Simulation summary

r²SCAN+SOC gives AgYSe₂ [P-3m1, #164] a computed smallest direct gap of 1.851 eV.
r²SCAN+D3(BJ) predicts that a sheet of BiNO4 [Aem2] (1 layer) has a computed smallest direct gap of 3.497 eV.